Calculated properties

180-degree domain wall lying in (010) in ferroelectric Pca21 HfO₂, with the tetragonal pattern kept and the polar layers shifted by half a cell, strained across the polar axis by 0% along a and -3% along b / r2SCAN+rVV10 (remark: not checked against measurements) / calculated band gap (of a single domain, on the supercell's k-mesh) 4.93 eV / calculated band gap (with the walls, on the supercell's k-mesh) 4.88 eV / valence band edge relative to a single domain's 0.07 eV / conduction band edge relative to a single domain's 0.02 eV
a single H adatom on Mo(110) / DFT (PBEsol) (remark: not checked against measurements) / adsorption energy from the free atom (negative if bound) -3.166 eV
In-Ga-Zn oxide (amorphous, 3:2:1 metal atomic ratio), O atom (bonded to 2 Ga; 2.80 Å from the defect) at an O vacancy holding two H (charge 0; as two H on metals; the missing O was bonded to 2 In, 1 Ga and 1 Zn; nearest metals Zn at 1.9 Å, Ga at 2.1 Å, In at 2.5 Å, In at 3.1 Å and In at 3.6 Å) / LAK on r2SCAN geometries (remark: such values missed their lab check; a learned potential made the glass) / quadrupole coupling C_Q of ¹⁷O 4.42 MHz
amorphous SiBCN (hydrogen content 8 at.%, cell composition Si₂₈B₂₄N₅₄C₈H₁₀), one Kr atom / transition-state theory on r2SCAN+rVV10 (remark: not checked against measurements; the glass is a bond-switching model; uncertain by an order of magnitude or more; a real film may be far more permeable) / log10 of the permeability in mol/(m s Pa) (dilute gas, 200 °C, median over 5 cells) -38.1 / log10 of the permeability in mol/(m s Pa) (dilute gas, 400 °C, median over 5 cells) -31.0
monoclinic P21/c phase of Hf₀.₇₅Zr₀.₂₅O₂ with 6.25% uncompensated vacancies on the O sublattice, stress-free, one quasi-random Hf24Zr8O60 cell / r2SCAN+rVV10 (remark: not checked against measurements) / shortest edge of the pseudocubic cell 5.080 Å / middle edge of the pseudocubic cell 5.201 Å / longest edge of the pseudocubic cell 5.224 Å
Nb at the symmetric [12̄10] tilt grain boundary with (101̄2) boundary plane in hcp Ru, substituting for Ru 1.9 Å from the boundary plane, one solute atom per 0.69 nm² / r2SCAN meta-GGA (remark: this method missed its lab check) / segregation energy from a substitutional site in bulk Ru (negative if bound) -0.12 eV
intermediate species in the vapor-phase ligand exchange of Ir(CH₂CHCH₂)(CO)₃ with Si₂H₆ producing IrH(CO)₃ and CH₂CHCH₂SiH₂SiH₃, singlet, whose only reacting bonds are the old Ir-C and the new Ir-H / ωB97X-D3(BJ) / Si-C distance (bond that the reaction forms) 3.06 Å / Si-C Mayer bond order (bond that the reaction forms) 0.10
W adatom (single) on W(110), top layer W_3Mg in composition / r2SCAN+rVV10 (remark: the added element's arrangement is assumed) / distance to the nearest W atom (at the easiest hop's saddle) 2.29 Å / height above the clean surface's outermost atom (at the easiest hop's saddle) 1.39 Å / Bader charge (at the easiest hop's saddle) -0.40 e / magnitude of its Hirshfeld spin moment (at the easiest hop's saddle) 2.02 μB
amorphous InGaZnO4, Zn atom (bonded to 5 O; 1.93 Å from the defect) at an O vacancy (charge +2; the missing O was bonded to 1 Ga and 2 Zn; nearest metals Zn at 1.9 Å, Ga at 2.1 Å, Zn at 2.6 Å, Zn at 2.8 Å and Zn at 3.3 Å) / HSE06 on r2SCAN geometries (remark: such values missed their lab check; a learned potential made the glass) / quadrupole coupling C_Q of ⁶⁷Zn 19.2 MHz
gas-phase dissociation Ga(NMe2)3 → Ga(NMe2)2 + NMe2 / ωB97M-V//ωB97X-D3(BJ) (remark: not checked against measurements) / bond dissociation energy at 0 K 3.17 eV
amorphous SiO₂ bearing 4.1 OH groups per square nanometer, C atom (in C6H16HfN2; bonded to 3 H and C; one of 2 alike) of the adsorbed product of the step O-H* + O-Hf(NEtMe)3* → (O)2Hf(NEtMe)2* + HNEtMe (earlier: Hf(NEtMe)4 binds at O-H and loses NEtMe as HNEtMe), coverage 0.69 per nm² / r2SCAN on r2SCAN+rVV10 geometries (remark: one small patch, and a learned potential made the glass; the surface is metastable, as it has a lower form; the product may have lower forms) / Bader charge of C (ground state) 0.04 e / Bader charge of C (with the core hole, counting its charge) -1.10 e / adsorbate's gain of Bader electrons with the core hole (which overstates the charge transfer) 0.07 / range of the initial-state C 1s shifts over the like atoms (highest less lowest) 0.20 eV
amorphous Al₂SiO₅ network, reaction Si-O + HF → Si-F + H-O of one molecule with one Si-O bond, at one 1.58 Å bond picked for a low transition state, with the attacked Si bonded to 4 O, and the leaving O to 1 Si and 1 Al at an angle of 142° to the bond / r2SCAN+rVV10 (remark: this method missed its lab check on reaction energies; a learned potential made the glass; other bonds change too; the search is unsure in glasses with a metal; the attacked bond doesn't fully break) / free energy of reaction (each gas at 1 bar, 25 °C) -0.04 eV / free energy of reaction (each gas at 1 bar, 400 °C) 0.56 eV / free energy of reaction (each gas at 1 bar, 900 °C) 1.34 eV
Re(0001) with a terrace F coverage of 8.6 nm⁻², etch step *ReO3 + *F → ReO3F(g) (the Re is an adatom, and takes F from the terrace), 1.05 nm² cell / r2SCAN+rVV10 (remark: other bonds change too) / Re-F distance at the transition state (a bond that the reaction forms) 2.41 Å / Re-F distance at the transition state (a bond that the reaction breaks, shorter of two) 2.72 Å / Re-F distance at the transition state (a bond that the reaction breaks, longer of two) 2.83 Å / lower bound on the transition state's imaginary frequency 204 cm-1
intact O₂ molecule in the interstitial space of amorphous In–Ga–Zn oxide (In/Ga/Zn = 1/3/2), mean over sites beside voids / HSE06 (relaxed in HSE06) (remark: a learned potential made the glass; not checked against measurements, and a related check on crystals missed) / transition level below conduction band (0/-2) 0.75 eV / transition level below conduction band (0/-1) 0.81 eV / transition level below conduction band (-1/-2) 0.69 eV
aqueous cleavage of the Ti-N bond of Ti(OOH)(OH)2-NHTi(OH)3 (a cluster model of titanium nitride in peroxide) by H3PO4, 3 further explicit waters, etchant at 1 mol/L, a path on which the metal first binds the new group / B3LYP-D4/C-PCM (remark: this method missed its lab check; the metal has fewer neighbors than in many solids, so may react far more easily than its film; the metal may hold too few waters; ωB97M-V's barriers on metals are below measured ones; forms with a further bridge, which can be much lower, were left out) / Gibbs energy rise at 25 °C (between the two points that set ωB97M-V's barrier) 22.4 kJ/mol
substitutional Al on Ni sites at the (011) twin boundary of MnP-type NiSi, substituting on the most open Ni site, one solute atom per 0.66 nm² / r2SCAN meta-GGA (remark: not checked against measurements) / segregation energy from a substitutional site in bulk NiSi (negative if bound) -0.68 eV